Computed values

At the r2SCAN+rVV10 level, ThBi (100) (space group Pm-3m) (half a plane of Bi termination above Th) shows a surface energy γ of 1.18 J m-2.